r2SCAN meta-GGA gives migration of the Pd interstitial in hexagonal V2AlC [#194] a m_Pd at the TS of 0 μB, a relaxation volume ΔV_rel at the transition state of 17.9 Å³, a nearest palladium-aluminum distance at the transition state of 2.20 Å and a nearest palladium-vanadium distance at the transition state of 2.48 Å.